Simulation summary

rev-vdW-DF2 predicts that the reaction ZrCl4* + SiH3* → ZrCl3* + SiH3Cl* on Si-terminated ZrSi2(021) (axes c < a < b) (remark: the saddle has no imaginary mode on a rigid slab) has a dTS(Zr-Cl), breaking bond of 3.51 Å, a length of the forming Cl-Si bond in the transition state of 3.12 Å, a Bader charge on the adsorbate in the transition state (net) of -1.00 e and a ZPE correction to the forward barrier of -0.04 eV.